Calculated properties

bixbyite In2O3 (Ia-3), molybdenum atom occupying an indium lattice site (Mo_In), In site, CN = 6 (O), d_avg = 2.19 Å, M = 0 μB (q = +3), 1 μB (q = +2) by r2SCAN → configuration-coordinate difference ΔQ between the q = +3 and q = +2 equilibrium geometries 1.61 amu^½ Å, largest single-atom relaxation between charge states +3 and +2 0.10 Å
near-interface V_O in a HfO2/SiO2/Si(001) heterostructure, in the a-HfO2 film, 1.1 Å past its first interface with SiO2 (interface 2 of the stack), site's bonded neighbours: 3 Hf by HSE06 (remark: one site in one model; a metastable level; not converged with the cell's size; a lower structure may be missing; this method missed its lab check; includes rebonding) → configuration-coordinate difference ΔQ between the +2 and +1 charge states 13.6 amu^½ Å
alpha-quartz SiO2, missing silicon atom (v_Si), spin-polarized, total moment 1 μB at charge state -1 and 0 μB at charge state -2, not the lowest-energy structure but a metastable one at charge state -2 by DD-r2SCAN (remark: one charge is never the lowest (negative U)) → configuration-coordinate difference ΔQ between the q = -1 and q = -2 equilibrium geometries 10.62 amu^½ Å, largest single-atom relaxation between charge states -1 and -2 1.15 Å
monoclinic HfO2 (P2_1/c), arsenic atom occupying a hafnium lattice site (As_Hf), spin magnetic moments of 1 and 0 μB in charge states -4 and -5, respectively by DD-r2SCAN (remark: it has rearranged away from the named sites; one charge is never the lowest (negative U)) → configuration-coordinate difference ΔQ between the q = -4 and q = -5 equilibrium geometries 3.44 amu^½ Å, largest single-atom relaxation between charge states -4 and -5 0.19 Å
α-Al2O3 (R-3c), Ca on Al's site, net spin 2 μB at charge +1 and 1 μB at charge 0 by DD-r2SCAN → configuration-coordinate difference ΔQ between the q = +1 and q = 0 equilibrium geometries 1.97 amu^½ Å, largest single-atom relaxation between charge states +1 and 0 0.17 Å
cubic C (Fd-3m), mercury on a lattice site (Hg_C), spin magnetic moments of 2 and 1 μB in charge states 0 and -1, respectively by HSE06 (remark: the spin is unsure) → configuration-coordinate difference ΔQ between the q = 0 and q = -1 equilibrium geometries 0.90 amu^½ Å, largest single-atom relaxation between charge states 0 and -1 0.05 Å
CuAu-I ordered In0.5Ga0.5As, niobium atom occupying a gallium lattice site (Nb_Ga), spin magnetic moments of 1 and 2 μB in charge states +1 and 0, respectively by HISS → configuration-coordinate difference ΔQ between the q = +1 and q = 0 equilibrium geometries 1.52 amu^½ Å, largest single-atom relaxation between charge states +1 and 0 0.06 Å
wurtzite GaN, missing nitrogen atom (v_N), spin magnetic moments of 0 and 1 μB in charge states +3 and +2, respectively by HSE06 (remark: one charge is never the lowest (negative U)) → configuration-coordinate difference ΔQ between the q = +3 and q = +2 equilibrium geometries 3.84 amu^½ Å, largest single-atom relaxation between charge states +3 and +2 0.22 Å